Within DFT (r2SCAN), V2O5 in I41 is found to have a crystal density of 1.85 g/cc, a ΔE vs. competing phases of 46 meV per atom and a cohesive energy of 5.78 eV per atom. Measurements on V2O5 (Pmmn) find a cohesive energy of 5.56 eV per atom. Measurements on V2O5 (rhombic, Pmmn) find a density of 3.357 g/cm³ (291 K). Within r2SCAN+U, K3CoF6 in Fm-3m is found to have a crystal density of 3.06 g/cc and a ΔE vs. competing phases of 26 meV per atom. As measured, K3CoF6 (Fm-3m) has a density of 3.11 g/cm³ (cubic). Within r2SCAN+rVV10, MnTiO3 in R3c is found to have a crystal density of 4.75 g/cc, a ΔE vs. competing phases of 35 meV per atom and a cohesive energy of 6.23 eV per atom. When MnTiO3 (R3c) is measured, the density is 4.68 g/cm³ (LiNbO3 structure (MnTiO3-II)). Within r2SCAN+U+rVV10, Hg2MnI6 in C2/m is found to have a crystal density of 6.08 g/cc and a ΔE vs. competing phases of 13 meV per atom. Within DFT (r2SCAN), NiF4 in C2/m is found to have a crystal density of 3.84 g/cc and a cohesive energy of 3.15 eV per atom. NbCl5 in P-1 was studied in DFT (r2SCAN), where its crystal density equals 2.63 g/cc, its ΔE vs. competing phases equals -204 meV per atom and its cohesive energy equals 3.67 eV per atom. Experimentally, NbCl5 (C2/m) has a density of 2.75 g/cm³ (given as specific gravity). LiCoF4 in Cc was studied in r2SCAN+U, where its crystal density equals 3.73 g/cc. K4SeBr2 in R-3m was studied in r2SCAN+rVV10, where its crystal density equals 2.60 g/cc and its cohesive energy equals 2.95 eV per atom.